DFT results

optB88-vdW gives Y$_3$CuSe$_6$ [P-1] (+2% [001] uniaxial strain) a DOS within ~0.2 eV of E$_F$ of 0.295 states/eV per atom.
LDA predicts that CuSnS$_3$ [R-3] has a DOS within ~0.2 eV of E$_F$ of 0.693 states/eV per atom.
SCAN+rVV10 gives Hf4SnBN4 [I4/m] a DOS within ~0.2 eV of E$_F$ of 0.253 states/eV per atom.
r²SCAN+rVV10 gives PdNb$_2$Te$_6$ [C2/m] (-1.5% [010] uniaxial strain) a DOS within ~0.2 eV of E$_F$ of 0.247 states/eV per atom, an E$_{strain}$ of 1.528 meV/atom and an applied uniaxial stress (σ > 0 for tension) of -1.258 GPa.
r²SCAN predicts that LuAgP$_2$ [P4/nmm] has a DOS within ~0.2 eV of E$_F$ of 0.244 states/eV per atom.
mBEEF predicts that W2SeTe3 [Pm] (+1.5% biaxial strain in the (001) plane) has a DOS within ~0.2 eV of E$_F$ of 0.183 states/eV per atom.
PBEsol+SOC gives CaMgCo4 [F-43m] a DOS within ~0.2 eV of E$_F$ of 1.205 states/eV per atom, a largest local spin magnetic moment μ$_{spin}$ of 1.477 μ_B and a largest absolute orbital contribution to an atom's magnetic moment of 0.096 μ_B.
r²SCAN predicts that Ge4Si3C [R3m] (+1.5% biaxial strain in the (11-20) plane) has a DOS within ~0.2 eV of E$_F$ of 0.053 states/eV per atom, an E$_{strain}$ of 5.321 meV/atom and an average in-plane stress (tensile positive) of 3.006 GPa.
GGA-PBEsol gives Ag$_3$Pd$_3$InSb [Imm2] ((010) in-plane biaxial strain of +2.4%) a DOS within ~0.2 eV of E$_F$ of 0.383 states/eV per atom, an E$_{strain}$ of 10.90 meV/atom and an average in-plane stress (tensile positive) of 4.054 GPa.
vdW-DF3-opt1 predicts that Pd$_3$In [Pm-3m] (+0.8% [111] uniaxial strain) has a DOS within ~0.2 eV of E$_F$ of 0.828 states/eV per atom, a mean magnitude of the group velocity on the Fermi surface of 3.486 10⁵ m/s, an E$_{strain}$ of 0.558 meV/atom and an applied uniaxial stress (σ > 0 for tension) of 1.461 GPa.
mBEEF gives tantalum(III) nitride (TaN) [P-62m] (applied [1-100]–[11-20] shear of +3.6%) a DOS within ~0.2 eV of E$_F$ of 0.098 states/eV per atom.
HSE predicts that SrAuAs [P-6m2] (+0.8% biaxial strain in the (0001) plane) has a DOS within ~0.2 eV of E$_F$ of 0.025 states/eV per atom.
GGA-PBEsol gives MnCd2 [P4/mmm] (on the lattice of MnAl2) a DOS within ~0.2 eV of E$_F$ of 0.864 states/eV per atom, an electron spin polarization in an energy window around E$_F$ of -51.73 %, a polycrystalline shear modulus in the Voigt-Reuss-Hill approximation of 77.63 GPa, a modulus of elasticity (Hill average) of 209.3 GPa, a second-order elastic constant C$_{11}$ of 390.4 GPa and a second-order elastic constant C$_{12}$ of 98.35 GPa.
GGA-PBEsol gives Zn3Ge [P63/mmc] (on the lattice of Cu3Ge) a DOS within ~0.2 eV of E$_F$ of 0.326 states/eV per atom.
GGA-PBEsol gives NiAu3InBi [P3m1] (remark: doubtful: it relaxed to a cell whose proportions differ from the given one's by over 8%) a DOS within ~0.2 eV of E$_F$ of 0.379 states/eV per atom.
HSE03 predicts that Hf$_2$IrAl$_5$ [C2/m] has a DOS within ~0.2 eV of E$_F$ of 0.347 states/eV per atom.
r²SCAN gives Fe$_5$Co$_2$ [C2/m] a DOS within ~0.2 eV of E$_F$ of 0.352 states/eV per atom, an electron spin polarization in an energy window around E$_F$ of -28.93 % and a largest local spin magnetic moment μ$_{spin}$ of 2.732 μ_B.
GGA-PBEsol gives NbRe2Se2Te4 [P3m1] a DOS within ~0.2 eV of E$_F$ of 0.840 states/eV per atom, an electron spin polarization in an energy window around E$_F$ of 14.81 % and a largest local spin magnetic moment μ$_{spin}$ of 0.481 μ_B.
HSE predicts that Mo$_8$Cr [I4/mmm] ((001) in-plane biaxial strain of +1%) has a DOS within ~0.2 eV of E$_F$ of 0.451 states/eV per atom.
GGA-PBEsol predicts that iron tetraboride (FeB$_4$) [Pnnm] (+1% [010] uniaxial strain) has a DOS within ~0.2 eV of E$_F$ of 0.362 states/eV per atom, an E$_{strain}$ of 1.401 meV/atom and an applied uniaxial stress (σ > 0 for tension) of 6.499 GPa.
MVS gives Zr$_4$MoIr$_3$ [I4/mmm] a DOS within ~0.2 eV of E$_F$ of 0.418 states/eV per atom.
AM05 gives CaCu6As2 [P4/mmm] a DOS within ~0.2 eV of E$_F$ of 0.329 states/eV per atom.
r²SCAN predicts that MgScPdNi [F-43m] has a DOS within ~0.2 eV of E$_F$ of 0.621 states/eV per atom, a mean magnitude of the group velocity on the Fermi surface of 5.658 10⁵ m/s, a polycrystalline shear modulus in the Voigt-Reuss-Hill approximation of 34.66 GPa, a modulus of elasticity (Hill average) of 94.07 GPa, a second-order elastic constant C$_{11}$ of 136.1 GPa and a second-order elastic constant C$_{12}$ of 96.51 GPa.
GGA-PBEsol gives PtRhCo8 [P4/m] a DOS within ~0.2 eV of E$_F$ of 1.188 states/eV per atom, an electron spin polarization in an energy window around E$_F$ of -61.67 % and a largest local spin magnetic moment μ$_{spin}$ of 1.693 μ_B.
PBEsol+SOC gives PbCrF$_6$ [I4/m] a DOS within ~0.2 eV of E$_F$ of 0.943 states/eV per atom, a largest local spin magnetic moment μ$_{spin}$ of 1.899 μ_B and a largest absolute orbital contribution to an atom's magnetic moment of 0.134 μ_B.
r²SCAN+SOC gives Au$_2$SnSb$_2$ [R-3m] (+3% biaxial strain parallel to (0001), zero out-of-plane strain) a DOS within ~0.2 eV of E$_F$ of 0.452 states/eV per atom.
r²SCAN-L predicts that Sr2Si3 [Cmcm] (+2.4% biaxial strain in the (001) plane) has a DOS within ~0.2 eV of E$_F$ of 0.455 states/eV per atom.
SOGGA11 predicts that Mn$_2$CrGeS$_6$ [R3] (uniaxial strain ∥ [0001]: +4.5%, transverse dimensions constant) has a DOS within ~0.2 eV of E$_F$ of 0.584 states/eV per atom, an electron spin polarization in an energy window around E$_F$ of -64.54 % and a largest local spin magnetic moment μ$_{spin}$ of 2.444 μ_B.
GGA-PBEsol gives YB$_2$C$_2$ [P4/mbm] a DOS within ~0.2 eV of E$_F$ of 0.176 states/eV per atom.
BEEF-vdW gives Sr$_4$Se$_3$ [R-3m] (lattice fixed to that of Ca$_4$Se$_3$) a DOS within ~0.2 eV of E$_F$ of 0.272 states/eV per atom.
optPBE-vdW gives TiNiGe [P-62m] ((10-10) in-plane biaxial strain of +1.6%) a DOS within ~0.2 eV of E$_F$ of 0.715 states/eV per atom, an E$_{strain}$ of 5.259 meV/atom and an average in-plane stress (tensile positive) of 3.696 GPa.
optB88-vdW predicts that Lu$_5$BiS$_4$ [Immm] has a DOS within ~0.2 eV of E$_F$ of 0.410 states/eV per atom.